Calculated properties

With PET-OMat-S (machine-learned potential), we obtain for Pb3Tl (Fm-3m) a formation energy of 0.00 eV/atom.
With PET-OMat-S (machine-learned potential), we obtain for Ga3NAs2 (P3m1) a formation energy of -0.11 eV/atom.
With DFT (PBE), we obtain for TaNbC (R3m) (remark: doubtful: it includes the strain energy of another functional's geometry) a formation energy of -0.49 eV/atom.
With PET-OMat-S (machine-learned potential), we obtain for W3Fe (R-3m) a formation energy of 0.16 eV/atom.
With DFT (PBEsol), we obtain for spinel In2ZnO4 (Fd-3m) (remark: doubtful: it includes the strain energy of another functional's geometry) a formation energy of -1.56 eV/atom.
Calculations on BiLiO3 (R3c) with MACE-MPA-0 (machine-learned potential) yield a formation energy of -1.36 eV/atom.
With TPSS, we obtain for AlMn3C (Pm-3m) (remark: doubtful: it includes the strain energy of another functional's geometry) a formation energy of -0.13 eV/atom.
Calculations on Ta2HfMgO8 (P2) with DFT (PBE) (remark: doubtful: it includes the strain energy of another functional's geometry) yield a formation energy of -3.05 eV/atom.
Calculations on Ta3Be2 (P4/mbm) with DFT (PBEsol) yield a formation energy of -0.16 eV/atom.
With DFT-LDA, we obtain for Cu3Si (Fm-3m) (remark: doubtful: it includes the strain energy of another functional's geometry) a formation energy of -0.02 eV/atom. In experiments on Cu3Si (phase not stated), the formation enthalpy is -13.6 kJ/mol.
With PET-OMat-S (machine-learned potential), we obtain for ScYbSb4 (Amm2) a formation energy of -0.54 eV/atom.
Calculations on LuScTa2O8 (I-4) with MACE-MPA-0 (machine-learned potential) yield a formation energy of -3.36 eV/atom.
Calculations on TaBiSn2O6 (R-3) with DFT (PBE) yield a formation energy of -1.71 eV/atom.
With MACE-MPA-0 (machine-learned potential), we obtain for Pb3C2Ge (Imm2) a formation energy of 1.08 eV/atom.
With DFT (PBE), we obtain for LuVN2F2 (P-4m2) a formation energy of -1.94 eV/atom.
Calculations on Li2FeCoP2 (P-4m2) with PET-OMat-S (machine-learned potential) yield a formation energy of -0.70 eV/atom.
With DFT (PBE), we obtain for alpha-quartz GeO2 (P3_221) (remark: doubtful: it includes the strain energy of another functional's geometry) a formation energy of -1.52 eV/atom. Experiment gives GeO2 (P3221) a formation enthalpy of -551 kJ/mol (hexagonal, 298 K).
With PBE+U, we obtain for In4NiEu (P2_1/m) a formation energy of -0.33 eV/atom.
With MACE-MPA-0 (machine-learned potential), we obtain for Cs2Zn3N2Se (P6/mmm) a formation energy of -0.14 eV/atom.
Calculations on Tm7Ni4InGe12 (P4/m) with DFT (PBE) yield a formation energy of -0.67 eV/atom.
With PET-OMat-S (machine-learned potential), we obtain for MoNbN2 (P-3m1) a formation energy of -0.70 eV/atom.
With rVV10, we obtain for Mo2SSe3 (P3m1) (remark: doubtful: it includes the strain energy of another functional's geometry) a formation energy of -0.66 eV/atom.
Calculations on ZrC (P63mc) (started as P63mc (form 2)) with RPBE (remark: doubtful: it includes the strain energy of another functional's geometry) yield a formation energy of -0.38 eV/atom. Measurements on ZrC (cubic, Fm-3m) find a formation enthalpy of -47.7 kcal/mol.
With WC, we obtain for MnAuSb (I-4m2) (remark: doubtful: it includes the strain energy of another functional's geometry) a formation energy of 0.10 eV/atom.
Calculations on Ag2Ba2CSe (P-6m2) with TPSS (remark: doubtful: it includes the strain energy of another functional's geometry) yield a formation energy of -0.09 eV/atom.
With SCAN, we obtain for Zr3InN4 (Pm-3m) (remark: doubtful: it includes the strain energy of another functional's geometry) a formation energy of -1.36 eV/atom.
Calculations on AlGaIn2As4 (I-4) with PET-OMAD-S (machine-learned potential) yield a formation energy of -0.28 eV/atom.
With DFT (PBEsol), we obtain for In3As2Sb (I-4m2) a formation energy of -0.13 eV/atom.
Calculations on TiNbS4 (P-6m2) with vdW-DF (remark: doubtful: it includes the strain energy of another functional's geometry) yield a formation energy of -1.26 eV/atom.
With DFT-LDA, we obtain for Ta2CdO6 (P4_2/mnm) (remark: doubtful: it includes the strain energy of another functional's geometry) a formation energy of -2.82 eV/atom.
Calculations on AlGa3TlP5 (R3m) with LAK (remark: doubtful: it includes the strain energy of another functional's geometry) yield a formation energy of -0.40 eV/atom.
Calculations on NiPtCo2Si4 (Pm) with DFT (PBE) yield a formation energy of -0.54 eV/atom.